{"compound": "HF-induced Si–Si bond scission in the silicon model cluster Si(OH)F2–SiH3 in the aqueous phase", "system": "associative attack at 1 molar etchant, with 3 more water molecules included explicitly", "method": "ωB97M-V/SMD//B3LYP-D4", "remark": "this method missed its lab check", "gas-phase electronic component of the free-energy barrier at 25 °C [kJ mol⁻¹]": 84.2, "continuum solvation correction ΔΔG_solv to the free-energy barrier at 25 °C [kJ mol⁻¹]": -41.6, "ZPE correction to the activation free energy at 25 °C [kJ mol⁻¹]": 5.0, "thermal enthalpy correction to ΔG‡ (excluding ZPE) at 25 °C [kJ mol⁻¹]": 0.8, "entropic component of the activation free energy (−TΔS, 25 °C) [kJ mol⁻¹]": 48.0}
{"compound": "breaking of the germanium-hydrogen bond in Ge(SiH3)2F-H (a molecular model of SiGe) by the F⁻ ion in water", "system": "associative attack at 1 molar etchant, with 3 more water molecules included explicitly", "method": "ωB97M-V/SMD//B3LYP-D4", "remark": "this method missed its lab check; ωB97M-V's barriers for Ge and SiGe are far above those from measured etch rates", "gas-phase electronic component of the free-energy barrier at 25 °C [kJ mol⁻¹]": 43.2, "continuum solvation correction ΔΔG_solv to the free-energy barrier at 25 °C [kJ mol⁻¹]": 57.2, "ZPE correction to the activation free energy at 25 °C [kJ mol⁻¹]": -6.9, "thermal enthalpy correction to ΔG‡ (excluding ZPE) at 25 °C [kJ mol⁻¹]": -3.8, "entropic component of the activation free energy (−TΔS, 25 °C) [kJ mol⁻¹]": 63.7}
{"compound": "NH2O⁻ attack on a GeH2(SiH3)-SiH3 cluster representing SiGe with Ge–Si bond rupture in aqueous medium", "system": "3 additional explicit water molecules, 1 M etchant, direct pathway without adduct formation", "method": "ωB97M-V/SMD//B3LYP-D4", "remark": "this method missed its lab check; ωB97M-V's barriers for Ge and SiGe are far above those from measured etch rates", "gas-phase electronic component of the free-energy barrier at 25 °C [kJ mol⁻¹]": 36.6, "continuum solvation correction ΔΔG_solv to the free-energy barrier at 25 °C [kJ mol⁻¹]": 47.9, "ZPE correction to the activation free energy at 25 °C [kJ mol⁻¹]": -7.2, "thermal enthalpy correction to ΔG‡ (excluding ZPE) at 25 °C [kJ mol⁻¹]": 2.4, "entropic component of the activation free energy (−TΔS, 25 °C) [kJ mol⁻¹]": 46.5}
{"compound": "splitting of the Si–O bond of Si(OH)3-OB(OH)2 (a molecular model of borosilicate glass) on reaction with H3PO4 in water", "system": "associative attack at 1 molar etchant, with 3 more water molecules included explicitly", "method": "ωB97M-V/SMD//B3LYP-D4", "remark": "this method missed its lab check", "gas-phase electronic component of the free-energy barrier at 25 °C [kJ mol⁻¹]": -94.8, "continuum solvation correction ΔΔG_solv to the free-energy barrier at 25 °C [kJ mol⁻¹]": 87.5, "ZPE correction to the activation free energy at 25 °C [kJ mol⁻¹]": 6.5, "thermal enthalpy correction to ΔG‡ (excluding ZPE) at 25 °C [kJ mol⁻¹]": -6.0, "entropic component of the activation free energy (−TΔS, 25 °C) [kJ mol⁻¹]": 69.0}
{"compound": "the aqueous cleavage of the Si-O bond of Si(OH)2F-OSiH3 (a cluster model of SiO2) by HF with HCl", "system": "3 further explicit waters, etchant at 1 mol/L, its parts already together, associative path", "method": "ωB97M-V/SMD//B3LYP-D4", "remark": "this method missed its lab check", "gas-phase electronic component of the free-energy barrier at 25 °C [kJ mol⁻¹]": -56.7, "continuum solvation correction ΔΔG_solv to the free-energy barrier at 25 °C [kJ mol⁻¹]": 28.4, "ZPE correction to the activation free energy at 25 °C [kJ mol⁻¹]": 16.2, "thermal enthalpy correction to ΔG‡ (excluding ZPE) at 25 °C [kJ mol⁻¹]": -2.6, "entropic component of the activation free energy (−TΔS, 25 °C) [kJ mol⁻¹]": 59.2}
{"compound": "acidic Si–O hydrolysis by H3O⁺(aq) in borosilicate glass modeled as the Si(OH)3–OB(OH)2 cluster", "system": "associative attack at 1 molar etchant, with 3 more water molecules included explicitly", "method": "ωB97M-V/SMD//B3LYP-D4", "remark": "this method missed its lab check; probably too high, as the hydronium must stay beside the bond", "gas-phase electronic component of the free-energy barrier at 25 °C [kJ mol⁻¹]": -40.7, "continuum solvation correction ΔΔG_solv to the free-energy barrier at 25 °C [kJ mol⁻¹]": 50.5, "ZPE correction to the activation free energy at 25 °C [kJ mol⁻¹]": 10.6, "thermal enthalpy correction to ΔG‡ (excluding ZPE) at 25 °C [kJ mol⁻¹]": -7.1, "entropic component of the activation free energy (−TΔS, 25 °C) [kJ mol⁻¹]": 69.2}
{"compound": "the aqueous oxidation of the Si-Si bond of Si(GeH3)(SiH3)(OH)-SiH3 (a cluster model of SiGe) by H2O2", "system": "3 further explicit waters, etchant at 1 mol/L, multistep oxidation", "method": "ωB97M-V/SMD//B3LYP-D4", "remark": "this method missed its lab check", "gas-phase electronic component of the free-energy barrier at 25 °C [kJ mol⁻¹]": 5.9, "continuum solvation correction ΔΔG_solv to the free-energy barrier at 25 °C [kJ mol⁻¹]": 39.1, "ZPE correction to the activation free energy at 25 °C [kJ mol⁻¹]": 2.3, "thermal enthalpy correction to ΔG‡ (excluding ZPE) at 25 °C [kJ mol⁻¹]": -3.7, "entropic component of the activation free energy (−TΔS, 25 °C) [kJ mol⁻¹]": 62.3}
{"compound": "Si-Si cleavage step of a-Si etching by aqueous HF2⁻ (modeled at SiH2-SiH2 in the ring cluster SiH2(SiH2)3)", "system": "associative attack at 1 molar etchant, with 3 more water molecules included explicitly", "method": "ωB97M-V/SMD//B3LYP-D4", "remark": "this method missed its lab check", "gas-phase electronic component of the free-energy barrier at 25 °C [kJ mol⁻¹]": -75.0, "continuum solvation correction ΔΔG_solv to the free-energy barrier at 25 °C [kJ mol⁻¹]": 73.5, "ZPE correction to the activation free energy at 25 °C [kJ mol⁻¹]": 7.7, "thermal enthalpy correction to ΔG‡ (excluding ZPE) at 25 °C [kJ mol⁻¹]": 2.4, "entropic component of the activation free energy (−TΔS, 25 °C) [kJ mol⁻¹]": 46.8}
{"compound": "the aqueous cleavage of the V-O bond of VO(OH)2-OVO(OH)2 (a cluster model of V2O5) by water", "system": "3 further explicit waters, in pure water, hydrolysis", "method": "ωB97M-V/SMD//B3LYP-D4", "remark": "this method missed its lab check; the metal has fewer neighbors than in many solids, so may react far more easily than its film; the metal may hold too few waters; ωB97M-V's barriers on metals are below measured ones; forms with a further bridge, which can be much lower, were left out", "gas-phase electronic component of the free-energy barrier at 25 °C [kJ mol⁻¹]": 68.3, "continuum solvation correction ΔΔG_solv to the free-energy barrier at 25 °C [kJ mol⁻¹]": -74.0, "ZPE correction to the activation free energy at 25 °C [kJ mol⁻¹]": 17.5, "thermal enthalpy correction to ΔG‡ (excluding ZPE) at 25 °C [kJ mol⁻¹]": -7.0, "entropic component of the activation free energy (−TΔS, 25 °C) [kJ mol⁻¹]": 62.6}
{"compound": "aqueous-phase Hf–O bond scission in the HfO2 cluster model Hf(OH)3-OHf(OH)3 by CH3COOH", "system": "with 3 extra explicit water molecules and 1 M etchant, route where the new group first attaches to the metal", "method": "ωB97M-V/SMD//B3LYP-D4", "remark": "this method missed its lab check; the metal has fewer neighbors than in many solids, so may react far more easily than its film; the metal may hold too few waters; ωB97M-V's barriers on metals are below measured ones; forms with a further bridge, which can be much lower, were left out", "gas-phase electronic component of the free-energy barrier at 25 °C [kJ mol⁻¹]": 55.6, "continuum solvation correction ΔΔG_solv to the free-energy barrier at 25 °C [kJ mol⁻¹]": -10.9, "ZPE correction to the activation free energy at 25 °C [kJ mol⁻¹]": 1.8, "thermal enthalpy correction to ΔG‡ (excluding ZPE) at 25 °C [kJ mol⁻¹]": -5.9, "entropic component of the activation free energy (−TΔS, 25 °C) [kJ mol⁻¹]": 14.3}
{"compound": "splitting of Si(OH)3-OH at its Si-O bond by HF with water as the solvent", "system": "associative attack at 1 molar etchant, with 2 more water molecules included explicitly", "method": "ωB97M-V/SMD//B3LYP-D4", "remark": "this method missed its lab check", "gas-phase electronic component of the free-energy barrier at 25 °C [kJ mol⁻¹]": -13.6, "continuum solvation correction ΔΔG_solv to the free-energy barrier at 25 °C [kJ mol⁻¹]": 15.3, "ZPE correction to the activation free energy at 25 °C [kJ mol⁻¹]": 11.4, "thermal enthalpy correction to ΔG‡ (excluding ZPE) at 25 °C [kJ mol⁻¹]": -4.6, "entropic component of the activation free energy (−TΔS, 25 °C) [kJ mol⁻¹]": 57.1}
{"compound": "Si–C bond cleavage in the SiC or SiCO cluster model Si(OH)3-CH2SiH3 by OH⁻ in aqueous solution", "system": "1 further explicit water, etchant at 1 mol/L, associative path", "method": "ωB97M-V/SMD//B3LYP-D4", "remark": "this method missed its lab check; with so few waters the separated reactants lie too high, so the etchant seems too reactive", "gas-phase electronic component of the free-energy barrier at 25 °C [kJ mol⁻¹]": 44.2, "continuum solvation correction ΔΔG_solv to the free-energy barrier at 25 °C [kJ mol⁻¹]": 52.8, "ZPE correction to the activation free energy at 25 °C [kJ mol⁻¹]": -7.6, "thermal enthalpy correction to ΔG‡ (excluding ZPE) at 25 °C [kJ mol⁻¹]": 1.0, "entropic component of the activation free energy (−TΔS, 25 °C) [kJ mol⁻¹]": -2.4}
{"compound": "aqueous cleavage of the Ge-O bond of Ge(OH)3-OSiH3 (a cluster model of SiGe's oxide) by NH2OH (by its O)", "system": "associative attack at 1 molar etchant, with 3 more water molecules included explicitly", "method": "ωB97M-V/SMD//B3LYP-D4", "remark": "this method missed its lab check", "gas-phase electronic component of the free-energy barrier at 25 °C [kJ mol⁻¹]": 25.8, "continuum solvation correction ΔΔG_solv to the free-energy barrier at 25 °C [kJ mol⁻¹]": -25.5, "ZPE correction to the activation free energy at 25 °C [kJ mol⁻¹]": 2.1, "thermal enthalpy correction to ΔG‡ (excluding ZPE) at 25 °C [kJ mol⁻¹]": -1.2, "entropic component of the activation free energy (−TΔS, 25 °C) [kJ mol⁻¹]": 59.0}
{"compound": "wet-etch reaction in which liquid water breaks the Ge-Ge bond of germanium modeled as a GeH2(OH)-GeH3 cluster", "system": "neat H₂O, direct path not via an adduct, 3 added explicit H₂O", "method": "ωB97M-V/SMD//B3LYP-D4", "remark": "this method missed its lab check; ωB97M-V's barriers for Ge and SiGe are far above those from measured etch rates", "gas-phase electronic component of the free-energy barrier at 25 °C [kJ mol⁻¹]": 195.1, "continuum solvation correction ΔΔG_solv to the free-energy barrier at 25 °C [kJ mol⁻¹]": -86.7, "ZPE correction to the activation free energy at 25 °C [kJ mol⁻¹]": -1.0, "thermal enthalpy correction to ΔG‡ (excluding ZPE) at 25 °C [kJ mol⁻¹]": 0.0, "entropic component of the activation free energy (−TΔS, 25 °C) [kJ mol⁻¹]": 39.1}
{"compound": "Si–Si bond scission by HF2⁻ in water for the silicon model cluster SiH2(SiH3)–SiH3", "system": "associative attack at 1 molar etchant, with 3 more water molecules included explicitly", "method": "ωB97M-V/SMD//B3LYP-D4", "remark": "this method missed its lab check; rough, as its top isn't a saddle", "gas-phase electronic component of the free-energy barrier at 25 °C [kJ mol⁻¹]": 10.1, "continuum solvation correction ΔΔG_solv to the free-energy barrier at 25 °C [kJ mol⁻¹]": 47.4, "ZPE correction to the activation free energy at 25 °C [kJ mol⁻¹]": -0.7, "thermal enthalpy correction to ΔG‡ (excluding ZPE) at 25 °C [kJ mol⁻¹]": 2.4, "entropic component of the activation free energy (−TΔS, 25 °C) [kJ mol⁻¹]": 45.3}
{"compound": "the aqueous cleavage of the Sn-O bond of Sn(CH3)(OH)2-OSn(OH)2CH3 (a cluster model of a tin-oxo resist) by HBr", "system": "3 further explicit waters, etchant at 1 mol/L, its parts already together, a path on which the metal first binds the new group", "method": "ωB97M-V/SMD//B3LYP-D4", "remark": "this method missed its lab check; rough, as its top isn't a saddle; the metal has fewer neighbors than in many solids, so may react far more easily than its film; the metal may hold too few waters; ωB97M-V's barriers on metals are below measured ones; forms with a further bridge, which can be much lower, were left out", "gas-phase electronic component of the free-energy barrier at 25 °C [kJ mol⁻¹]": 40.0, "continuum solvation correction ΔΔG_solv to the free-energy barrier at 25 °C [kJ mol⁻¹]": 11.0, "ZPE correction to the activation free energy at 25 °C [kJ mol⁻¹]": -4.2, "thermal enthalpy correction to ΔG‡ (excluding ZPE) at 25 °C [kJ mol⁻¹]": 0.0, "entropic component of the activation free energy (−TΔS, 25 °C) [kJ mol⁻¹]": -2.1}
{"compound": "the aqueous cleavage of the Si-O bond of Si(OH)3-OTi(OH)3 (a cluster model of a silicate of Ti) by water (helped by H3PO4)", "system": "3 further explicit waters, etchant at 1 mol/L, associative path", "method": "ωB97M-V/SMD//B3LYP-D4", "remark": "this method missed its lab check; the metal has fewer neighbors than in many solids, so may react far more easily than its film; the metal may hold too few waters; forms with a further bridge, which can be much lower, were left out", "gas-phase electronic component of the free-energy barrier at 25 °C [kJ mol⁻¹]": -57.9, "continuum solvation correction ΔΔG_solv to the free-energy barrier at 25 °C [kJ mol⁻¹]": 61.2, "ZPE correction to the activation free energy at 25 °C [kJ mol⁻¹]": 15.5, "thermal enthalpy correction to ΔG‡ (excluding ZPE) at 25 °C [kJ mol⁻¹]": -8.9, "entropic component of the activation free energy (−TΔS, 25 °C) [kJ mol⁻¹]": 76.5}
{"compound": "Si–H bond scission by HF(aq) in the Si(GeH3)2(OH)–H cluster model of SiGe", "system": "associative attack at 1 molar etchant, with 3 more water molecules included explicitly", "method": "ωB97M-V/SMD//B3LYP-D4", "remark": "this method missed its lab check", "gas-phase electronic component of the free-energy barrier at 25 °C [kJ mol⁻¹]": 24.8, "continuum solvation correction ΔΔG_solv to the free-energy barrier at 25 °C [kJ mol⁻¹]": -2.1, "ZPE correction to the activation free energy at 25 °C [kJ mol⁻¹]": -3.7, "thermal enthalpy correction to ΔG‡ (excluding ZPE) at 25 °C [kJ mol⁻¹]": 0.7, "entropic component of the activation free energy (−TΔS, 25 °C) [kJ mol⁻¹]": 50.0}
{"compound": "the aqueous cleavage of the Si-O bond of Si(OH)3-OB(OH)2 (a cluster model of borosilicate glass) by HF2⁻", "system": "3 further explicit waters, etchant at 1 mol/L, associative path", "method": "ωB97M-V/SMD//B3LYP-D4", "remark": "this method missed its lab check", "gas-phase electronic component of the free-energy barrier at 25 °C [kJ mol⁻¹]": -126.3, "continuum solvation correction ΔΔG_solv to the free-energy barrier at 25 °C [kJ mol⁻¹]": 79.2, "ZPE correction to the activation free energy at 25 °C [kJ mol⁻¹]": 17.7, "thermal enthalpy correction to ΔG‡ (excluding ZPE) at 25 °C [kJ mol⁻¹]": -7.6, "entropic component of the activation free energy (−TΔS, 25 °C) [kJ mol⁻¹]": 71.2}
{"compound": "P–O scission by OH⁻(aq) in PO(OH)2-OPO(OH)2 (PSG cluster model)", "system": "3 extra explicit H2O, [etchant] = 1 M, dissociative mechanism", "method": "ωB97M-V/SMD//B3LYP-D4", "remark": "this method missed its lab check", "gas-phase electronic component of the free-energy barrier at 25 °C [kJ mol⁻¹]": 80.9, "continuum solvation correction ΔΔG_solv to the free-energy barrier at 25 °C [kJ mol⁻¹]": 43.9, "ZPE correction to the activation free energy at 25 °C [kJ mol⁻¹]": -5.6, "thermal enthalpy correction to ΔG‡ (excluding ZPE) at 25 °C [kJ mol⁻¹]": 5.4, "entropic component of the activation free energy (−TΔS, 25 °C) [kJ mol⁻¹]": -13.8}
{"compound": "Si-O cleavage by aqueous HF/CH3COOH in a SiF3-OSiH3 cluster representing SiO2", "system": "associative route in 1 M pre-associated etchant with 3 extra explicit solvent waters", "method": "ωB97M-V/SMD//B3LYP-D4", "remark": "this method missed its lab check", "gas-phase electronic component of the free-energy barrier at 25 °C [kJ mol⁻¹]": 1.7, "continuum solvation correction ΔΔG_solv to the free-energy barrier at 25 °C [kJ mol⁻¹]": 34.0, "ZPE correction to the activation free energy at 25 °C [kJ mol⁻¹]": -5.7, "thermal enthalpy correction to ΔG‡ (excluding ZPE) at 25 °C [kJ mol⁻¹]": 0.2, "entropic component of the activation free energy (−TΔS, 25 °C) [kJ mol⁻¹]": -2.2}
{"compound": "aqueous cleavage of the Si-O bond of SiF-O at a corner of the cage Si4O6, whose other corners bear H (a cluster model of SiO2) by water", "system": "associative pathway in pure water, 3 extra explicit H2O", "method": "ωB97M-V/SMD//B3LYP-D4", "remark": "this method missed its lab check", "gas-phase electronic component of the free-energy barrier at 25 °C [kJ mol⁻¹]": -25.8, "continuum solvation correction ΔΔG_solv to the free-energy barrier at 25 °C [kJ mol⁻¹]": 7.1, "ZPE correction to the activation free energy at 25 °C [kJ mol⁻¹]": 4.7, "thermal enthalpy correction to ΔG‡ (excluding ZPE) at 25 °C [kJ mol⁻¹]": 1.8, "entropic component of the activation free energy (−TΔS, 25 °C) [kJ mol⁻¹]": 41.7}
{"compound": "aqueous cleavage of the Si-O bond of Si(OPO(OH)2)(OSiH3)2-OSiH3 (a cluster model of SiO2) by HF with H3O⁺", "system": "associative route in 1 M pre-associated etchant with 3 extra explicit solvent waters", "method": "ωB97M-V/SMD//B3LYP-D4", "remark": "this method missed its lab check", "gas-phase electronic component of the free-energy barrier at 25 °C [kJ mol⁻¹]": -74.6, "continuum solvation correction ΔΔG_solv to the free-energy barrier at 25 °C [kJ mol⁻¹]": 41.5, "ZPE correction to the activation free energy at 25 °C [kJ mol⁻¹]": 13.9, "thermal enthalpy correction to ΔG‡ (excluding ZPE) at 25 °C [kJ mol⁻¹]": -4.7, "entropic component of the activation free energy (−TΔS, 25 °C) [kJ mol⁻¹]": 69.5}
{"compound": "aqueous cleavage of the Si-O bond of SiF3-OAs(OH)2 (a cluster model of arsenic-doped oxide) by water", "system": "associative pathway in pure water, 3 extra explicit H2O", "method": "ωB97M-V/SMD//B3LYP-D4", "remark": "this method missed its lab check", "gas-phase electronic component of the free-energy barrier at 25 °C [kJ mol⁻¹]": -44.6, "continuum solvation correction ΔΔG_solv to the free-energy barrier at 25 °C [kJ mol⁻¹]": 13.2, "ZPE correction to the activation free energy at 25 °C [kJ mol⁻¹]": 9.8, "thermal enthalpy correction to ΔG‡ (excluding ZPE) at 25 °C [kJ mol⁻¹]": -2.6, "entropic component of the activation free energy (−TΔS, 25 °C) [kJ mol⁻¹]": 50.2}
{"compound": "aqueous cleavage of the Si-O bond of Si(OSiH3)F2-OSiH3 (a cluster model of SiO2) by water (helped by NH4⁺)", "system": "associative attack at 1 molar etchant, with 3 more water molecules included explicitly", "method": "ωB97M-V/SMD//B3LYP-D4", "remark": "this method missed its lab check", "gas-phase electronic component of the free-energy barrier at 25 °C [kJ mol⁻¹]": 19.2, "continuum solvation correction ΔΔG_solv to the free-energy barrier at 25 °C [kJ mol⁻¹]": -34.9, "ZPE correction to the activation free energy at 25 °C [kJ mol⁻¹]": 9.2, "thermal enthalpy correction to ΔG‡ (excluding ZPE) at 25 °C [kJ mol⁻¹]": -3.6, "entropic component of the activation free energy (−TΔS, 25 °C) [kJ mol⁻¹]": 65.3}
{"compound": "cleavage of the Si–O bond of SiH3-OH by HF in the presence of H3O⁺ in water", "system": "associative route in 1 M pre-associated etchant with 3 extra explicit solvent waters", "method": "ωB97M-V/SMD//B3LYP-D4", "remark": "this method missed its lab check", "gas-phase electronic component of the free-energy barrier at 25 °C [kJ mol⁻¹]": -5.4, "continuum solvation correction ΔΔG_solv to the free-energy barrier at 25 °C [kJ mol⁻¹]": 0.1, "ZPE correction to the activation free energy at 25 °C [kJ mol⁻¹]": 6.0, "thermal enthalpy correction to ΔG‡ (excluding ZPE) at 25 °C [kJ mol⁻¹]": 0.1, "entropic component of the activation free energy (−TΔS, 25 °C) [kJ mol⁻¹]": 44.7}
{"compound": "H3O⁺-assisted hydrolysis of InCl2(H2O)–PH2 (a cluster mimicking InP) at the In–P bond in water", "system": "hydrolysis in 1 M etchant with 3 extra explicit solvent waters", "method": "ωB97M-V/SMD//B3LYP-D4", "remark": "this method missed its lab check; the metal has fewer neighbors than in many solids, so may react far more easily than its film; the metal may hold too few waters; ωB97M-V's barriers on metals are below measured ones", "gas-phase electronic component of the free-energy barrier at 25 °C [kJ mol⁻¹]": 17.5, "continuum solvation correction ΔΔG_solv to the free-energy barrier at 25 °C [kJ mol⁻¹]": -4.0, "ZPE correction to the activation free energy at 25 °C [kJ mol⁻¹]": 2.6, "thermal enthalpy correction to ΔG‡ (excluding ZPE) at 25 °C [kJ mol⁻¹]": -5.5, "entropic component of the activation free energy (−TΔS, 25 °C) [kJ mol⁻¹]": 68.1}
{"compound": "hydrolysis of the Ge–H bond in the germanium cluster model GeH2(GeH3)–H in aqueous solution", "system": "neat H₂O, direct path not via an adduct, 3 added explicit H₂O", "method": "ωB97M-V/SMD//B3LYP-D4", "remark": "this method missed its lab check; ωB97M-V's barriers for Ge and SiGe are far above those from measured etch rates", "gas-phase electronic component of the free-energy barrier at 25 °C [kJ mol⁻¹]": 186.5, "continuum solvation correction ΔΔG_solv to the free-energy barrier at 25 °C [kJ mol⁻¹]": -35.1, "ZPE correction to the activation free energy at 25 °C [kJ mol⁻¹]": -6.2, "thermal enthalpy correction to ΔG‡ (excluding ZPE) at 25 °C [kJ mol⁻¹]": -2.8, "entropic component of the activation free energy (−TΔS, 25 °C) [kJ mol⁻¹]": 46.9}
{"compound": "aqueous-phase reaction of H2O with Si(OH)2F-SiH3 (Si cluster model) that breaks the Si-Si bond", "system": "associative pathway in pure water, 3 extra explicit H2O", "method": "ωB97M-V/SMD//B3LYP-D4", "remark": "this method missed its lab check", "gas-phase electronic component of the free-energy barrier at 25 °C [kJ mol⁻¹]": 105.6, "continuum solvation correction ΔΔG_solv to the free-energy barrier at 25 °C [kJ mol⁻¹]": -62.8, "ZPE correction to the activation free energy at 25 °C [kJ mol⁻¹]": -0.7, "thermal enthalpy correction to ΔG‡ (excluding ZPE) at 25 °C [kJ mol⁻¹]": -1.0, "entropic component of the activation free energy (−TΔS, 25 °C) [kJ mol⁻¹]": 43.2}
{"compound": "HCl-induced splitting of Ga(OH)2(H2O)-NH2 (GaN model cluster) at its Ga–N bond under aqueous conditions", "system": "with 3 extra waters treated explicitly, 1 mol L⁻¹ preassembled etchant, metal first coordinates the incoming group", "method": "ωB97M-V/SMD//B3LYP-D4", "remark": "this method missed its lab check; the metal has fewer neighbors than in many solids, so may react far more easily than its film; the metal may hold too few waters; ωB97M-V's barriers on metals are below measured ones", "gas-phase electronic component of the free-energy barrier at 25 °C [kJ mol⁻¹]": 24.5, "continuum solvation correction ΔΔG_solv to the free-energy barrier at 25 °C [kJ mol⁻¹]": 24.1, "ZPE correction to the activation free energy at 25 °C [kJ mol⁻¹]": -8.2, "thermal enthalpy correction to ΔG‡ (excluding ZPE) at 25 °C [kJ mol⁻¹]": 0.0, "entropic component of the activation free energy (−TΔS, 25 °C) [kJ mol⁻¹]": -0.9}
{"compound": "aqueous-phase reaction in which the HO2⁻ anion oxidizes the Si-H bond of a SiH(SiH3)2-H cluster used to model silicon", "system": "1 further explicit water, etchant at 1 mol/L, multistep oxidation", "method": "ωB97M-V/SMD//B3LYP-D4", "remark": "this method missed its lab check; probably too high, as this functional overestimates saddles with a long O-O bond; with so few waters the separated reactants lie too high, so the etchant seems too reactive", "gas-phase electronic component of the free-energy barrier at 25 °C [kJ mol⁻¹]": -85.3, "continuum solvation correction ΔΔG_solv to the free-energy barrier at 25 °C [kJ mol⁻¹]": 112.1, "ZPE correction to the activation free energy at 25 °C [kJ mol⁻¹]": 0.5, "thermal enthalpy correction to ΔG‡ (excluding ZPE) at 25 °C [kJ mol⁻¹]": 0.9, "entropic component of the activation free energy (−TΔS, 25 °C) [kJ mol⁻¹]": 44.1}
{"compound": "the aqueous cleavage of the Si-H bond of SiH(SiH3)2-H (a cluster model of silicon) by OH⁻ with N(CH3)4⁺", "system": "3 further explicit waters, etchant at 1 mol/L, its parts already together, associative path", "method": "ωB97M-V/SMD//B3LYP-D4", "remark": "this method missed its lab check; rough, as its top isn't a saddle", "gas-phase electronic component of the free-energy barrier at 25 °C [kJ mol⁻¹]": -15.8, "continuum solvation correction ΔΔG_solv to the free-energy barrier at 25 °C [kJ mol⁻¹]": 36.0, "ZPE correction to the activation free energy at 25 °C [kJ mol⁻¹]": -3.3, "thermal enthalpy correction to ΔG‡ (excluding ZPE) at 25 °C [kJ mol⁻¹]": 2.4, "entropic component of the activation free energy (−TΔS, 25 °C) [kJ mol⁻¹]": 43.9}